## Ti2CN [P4/mmm], at 8 GPa
GGA-PBE results
DOS within ~0.2 eV of EF: 0.309 states/eV per atom
avg. Fermi velocity vF: 6.077 10⁵ m/s

## IrSi4Ti3 [No. 6], -2.25% uniaxial strain along [100], other dimensions held
GGA-PBEsol results
DOS within ~0.2 eV of EF: 0.602 states/eV per atom

## AgGa2LiSi2 [No. 164]
GGA-PBE results
DOS within ~0.2 eV of EF: 0.228 states/eV per atom

## C3Hf4N [No. 221]
PW91 results
DOS within ~0.2 eV of EF: 0.172 states/eV per atom

## C2Nb3W [No. 8]
GGA-PBEsol results
DOS within ~0.2 eV of EF: 0.390 states/eV per atom

## AlBNSb [No. 156]
DFT-LDA results
DOS within ~0.2 eV of EF: 0.259 states/eV per atom

## RhNiAl2 [P4/mmm], at 4.5 GPa
GGA-PBEsol results
DOS within ~0.2 eV of EF: 0.414 states/eV per atom
avg. Fermi velocity vF: 4.804 10⁵ m/s

## TaW3C2N2 [Pmm2], +2% biaxial strain in the (001) plane
GGA-PBEsol results
DOS within ~0.2 eV of EF: 0.223 states/eV per atom
E_strain: 22.36 meV atom⁻¹
average in-plane normal stress (+ tensile, − compressive): 16.94 GPa

## δ-AuSn, at 1 GPa
revTPSS results
DOS within ~0.2 eV of EF: 0.318 states/eV per atom
avg. Fermi velocity vF: 11.40 10⁵ m/s

## AsLaSnZn2 [No. 129]
WC results
DOS within ~0.2 eV of EF: 0.349 states/eV per atom

## MnNi [No. 123], on the lattice of IrMn
GGA-PBE results
DOS within ~0.2 eV of EF: 0.736 states/eV per atom
avg. Fermi velocity vF: 4.100 10⁵ m/s
spin polarization near the Fermi level: -24.74 %
VRH shear modulus G: 52.75 GPa
VRH Young's modulus: 136.9 GPa
elastic constant C11: 235.2 GPa

## C5Hf2NbTa2 [No. 166]
GGA-PBE results
DOS within ~0.2 eV of EF: 0.258 states/eV per atom

## CuGaSi [No. 129], -3% biaxial strain in the (001) plane
WC results
DOS within ~0.2 eV of EF: 0.289 states/eV per atom

## HfZrNb3CN4 [Imm2], -3% biaxial strain in the (001) plane, other dimensions held
DFT-LDA results
DOS within ~0.2 eV of EF: 0.378 states/eV per atom

## FeMnNi5Pt [No. 25]
GGA-PBE results
DOS within ~0.2 eV of EF: 0.757 states/eV per atom
spin polarization near the Fermi level: -25.80 %
maximum spin magnetic moment on a single atom: 3.288 μ_B

## hcp elemental silver [No. 194]
rVV10 results
DOS within ~0.2 eV of EF: 0.294 states/eV per atom
avg. Fermi velocity vF: 13.19 10⁵ m/s